{"compound": "In2Ga2BAlAs6", "space_group": "No. 8", "method": "r²SCAN", "remark": "doubtful: it includes the strain energy of another functional's geometry", "energy of mixing from In2Ga3AlAs6 and In2B3AlAs6 in the Cm structure [meV/atom]": 8.508}